First-principles data

- NbMo2Al8(100) surface [#12], d_slab = 13.6 Å: HSE12s WF 3.74 eV
- SrNi4In2(101) surface [#140], d_slab = 5.5 Å: DFT (PBEsol) WF 3.49 eV
- ScPd2Sn(10-10) surface [#194], d_slab = 7.7 Å: r2SCAN meta-GGA WF 3.87 eV
- ordered Hf0.5Zr0.5Ga(110) surface [#109], d_slab = 4.1 Å: DFT-LDA (remark: doubtful) WF 4.72 eV
- PdBr3 [C2/m], sheet, 2 layers: rVV10 WF 6.01 eV
- Mg2NbPd3 [P4/mmm], (101) surface, 11.3 Å film: DFT (PBEsol) WF 4.06 eV
- ordered Ba0.5Ca0.5F(11-20) surface [#166], d_slab = 10.9 Å: GAM WF 2.22 eV
- Th2S2SeH2, arsenic-on-selenium substitution (AsSe) in a sheet, site fraction 1/4: DFT (PBEsol) WF 6.89 eV